Simulation summary

r2SCAN+rVV10 run on parallel bilayer of Sb2Te3 with its upper layer shifted 5/12 of the cell's long diagonal from AbCaB BcAbC stacking, sites lettered from the bottom, anions in capitals, AbCaB CaBcA is at 1/3 (remark: not checked against measurements) finished: energy relative to AbCaB CaBcA stacking = 20.53 meV per unit cell, interlayer spacing between the facing atomic planes = 3.121 Å